Simulation summary

When Pd2Si (P-62m) is measured, the formation enthalpy is -240 kJ/mol (298 K). According to AM05, hexagonal Pd$_{2}$Si has an E$_{f}$ of -0.79 eV per atom.
At the HSE06 level, Sr$_{2}$Ca$_{2}$Sb$_{2}$S (space group #139) shows an E$_{f}$ of -1.49 eV per atom.
At the HSE06 level, NbCoNiAl (space group F-43m) (+2% uniaxial strain along [111]) (remark: doubtful) shows an E$_{strained}$ − E$_{unstrained}$ of 4.858 meV atom⁻¹ and a σ (uniaxial, tension positive) of 5.605 GPa.
At the HSE06 level, Lu5YO9 (space group P31m) (on the lattice of La5YO9) shows a calculated minimum direct band gap of 4.558 eV.
According to N12-SX, BaZnO$_{2}$ (barium zinc oxide) (space group #63) has a calculated minimum direct band gap of 3.951 eV.
At the HSE06 level, BaB$_{2}$SiO$_{6}$ (space group #148) shows a calculated minimum direct band gap of 6.707 eV.
At the LDA level, ScCu2GaO4 (space group P-3m1) (at 4 GPa) shows a calculated band-gap energy of 1.16 eV.
According to LDA, fcc Pd ((111) biaxial strain, ε = -1.5%) has a bulk resistivity × MFP, basal plane of 3.761 10⁻¹⁶ Ω m², a ρ$_{0}$ × λ (∥ c) of 4.846 10⁻¹⁶ Ω m², an E$_{strained}$ − E$_{unstrained}$ of 7.105 meV atom⁻¹ and a mean in-plane stress (negative in compression) of -6.021 GPa.
According to HSE06, Cd4Se2STe (space group Pm) has a volume of 29.6 Å3/atom.
At the MACE-MPA-0 (machine-learned potential) level, Sr$_{2}$SiO$_{4}$ (space group #11) shows a bulk elastic modulus of 58 GPa.
When InN (P63mc) is measured, the bulk modulus is 144 GPa (wurtzite, X-ray diffraction). According to PBEsol, wurtzite InN has a bulk elastic modulus of 135 GPa.
In the lab, ZnTiO3 (R-3) shows a = 5.079, c = 13.927 Å (ilmenite) and a density of 5.12 g/cm³ (298 K). At the HSE06 level, ilmenite-type ZnTiO$_{3}$ (space group #148) shows a lattice parameter a of 5.067 angstrom, a unit-cell parameter c of 13.91 angstrom, a density of 5.192 g cm⁻³, a mean distance to the closest neighbouring atom of 1.897 angstrom and an average distance between Zn and its 6 nearest neighbours of 2.137 angstrom.
At the LDA+SOC level, intermetallic TiCoIrSn (space group #119) (remark: doubtful: the average over energy may be far from the value at the Fermi level itself, and can even change the other way) shows a mean density of states in a window of roughly ±0.2 eV centred on E$_{F}$ of 0.774 states/eV per atom.
According to PBEsol, ScGaCO (space group #166) has a Θ$_{D}$ (elastic) of 676.7 K.
At the PET-OMat-S (machine-learned potential) level, intermetallic FeAu$_{5}$ (space group #65) shows a lowest Γ-point phonon frequency excluding acoustic modes (imaginary reported as negative) of 57.70 1/cm.
According to DSH, 3R-MoS$_{2}$ (space group #160) (uniaxial [0001] strain of +1%) has a calculated minimum direct band gap of 2.183 eV.